First-principles data

| Compound | Symmetry | Functional | Hole mass within layers [m_e] | Hole density of states mass [m_e] | Effective density of valence states at 300 K [per cm³] | Distance to the next valence band of its spin [eV] | Distance to the valence top of the other spin [eV] |
|---|---|---|---|---|---|---|---|
| CaCo$_2$Mn$_4$O$_{12}$ | C2 | r2SCAN+U+rVV10 | 3.1 | 11 | 8.6e+20 | 0.22 | 0.45 |
| Co$_2$MnO$_6$ | Cmce | r2SCAN+U+rVV10 | 2.2 | 3.1 | 1.4e+20 | 0.00 | 0.09 |